DFT results

According to optB88-vdW, tetragonal ordered In$_{0.5}$Al$_{0.5}$Zn (space group P4/mmm) has a formation energy of 0.10 eV/atom.

At the DFT-PBEsol level, trigonal NiCo$_4$Fe (space group P3m1) shows a formation energy of 0.03 eV/atom.

At the DFT-PBEsol level, MgCdZnS3 (space group R3m) shows a formation energy of -0.94 eV/atom.

At the r²SCAN+rVV10 level, Ba2AgSbO6 (space group I4/m) (remark: doubtful: it includes the strain energy of another functional's geometry) shows a formation energy of -1.98 eV/atom.

According to rev-vdW-DF2, BaPt3Ni2 (space group P6/mmm) (remark: doubtful: it includes the strain energy of another functional's geometry) has a formation energy of -0.44 eV/atom.

According to DFT (LDA), tetragonal Na$_2$Mg$_2$AsBi (space group P4mm) has a formation energy of -0.52 eV/atom.

At the MS2 level, cubic GaRhRuGe (space group F-43m) shows a formation energy of -0.52 eV/atom.

According to SevenNet-l3i5 (machine-learned potential), rhombohedral BeK$_4$As$_2$ (space group R-3m) has a formation energy of -0.45 eV/atom.